First-principles data

* O adsorbed on free-standing single-layer MoSi2N4: r2SCAN+rVV10 with spin–orbit coupling (remark: an unsure charge correction; such values missed their lab check) (−/2−) CTL above the VBM 1.46 eV, (−/2−) CTL below the CBM 0.44 eV, defect level ε(-1/-2) with respect to the vacuum level -4.01 eV
* zinc-blende CdS (space group F-43m), W on Cd's site: r2SCAN with HSE06 band edges (remark: spin-orbit coupling matters here, and is left out; less sure for a partly filled d or f shell; an unsure finite-size correction; a charge may not be stable) (3+/2+) CTL above the VBM 0.34 eV, (3+/2+) CTL below the CBM 1.76 eV
* ZrO2 (space group P42/nmc), interstitial Ru: r2SCAN with HSE06 band edges (remark: a lower state may be missing; less sure for a partly filled d or f shell; an unsure finite-size correction; the host's gap may be too narrow) (4+/3+) CTL above the VBM 1.79 eV, (4+/3+) CTL below the CBM 3.92 eV
* N on O's site in amorphous In-Zn oxide (In:Zn = 1:1), at an O site originally bonded to Zn at 1.92 Å, Zn at 1.96 Å, Zn at 2.04 Å, In at 2.21 Å: HSE (remark: a learned potential made the glass; not checked against measurements, and a related check on crystals missed; one site in one model; includes a lasting rearrangement of the glass) (+/−) CTL above the VBM 1.83 eV